{"compound": "Co5AuS8", "space_group": "F-43m", "method": "r²SCAN", "Re ε_r at 633 nm wavelength": 10, "dielectric loss factor ε″ at 633 nm wavelength": 15}
{"compound": "orthorhombic Mg8IrAg2", "space_group": "Immm", "method": "r²SCAN", "Re ε_r at 633 nm wavelength": -5.9, "dielectric loss factor ε″ at 633 nm wavelength": 14}
{"compound": "orthorhombic Mg3RuGa2", "space_group": "Immm", "method": "r²SCAN", "⟨q_Bader⟩(Mg) [e]": 1.52, "⟨q_Bader⟩(Ru) [e]": -1.68, "⟨q_Bader⟩(Ga) [e]": -1.44}
{"compound": "monoclinic KBaAu2H6", "space_group": "C2/c", "method": "r²SCAN", "color coordinate L*": 44, "a*": 2, "CIE 1976 b* coordinate": -15, "C*_ab": 15}